Computed values

Task: estimate the DD-RSH-CAM result for Ta on Bi's site in rhombohedral Bi2Se3 (R-3m).
Answer: minimum Ta–Se interatomic distance in charge state +2 2.53 Å and Δr(Ta) from the lattice site, q = +2 0.15 Å